DFT results

crystal, space group, case, functional, electronic density of states near the Fermi level (within about 0.4 eV) [states/eV per atom]
MgY2Al, P4/mmm, "Ga substituting for Al, 1 in 8", PBEsol, 0.734